DFT results

We ran DFT-r2SCAN on hexagonal Zr₂SnB₂ [P-6m2, No. 187] and found that its cell volume per atom is 15.1 A^3/atom.
When tetragonal LiPd₅P [P4/mmm, No. 123] is calculated with DFT-r2SCAN, the cell volume per atom is 14.7 A^3/atom.